Calculated properties

With DFT-r2SCAN, we obtain for CaS2O6 [R3] a r²SCAN energy gap without spin-orbit interaction of 6.23 eV.
Calculations on C28H36S2 [P-1] with DFT-r2SCAN yield a r²SCAN energy gap without spin-orbit interaction of 2.78 eV.
With DFT-r2SCAN, we obtain for C8H18Cl2N2O2Zn [P-1] a r²SCAN energy gap without spin-orbit interaction of 5.45 eV.
With DFT-r2SCAN, we obtain for the K-Na-Al-Bi compound K2NaAlBi2 [Ibam] a r²SCAN energy gap without spin-orbit interaction of 1.06 eV.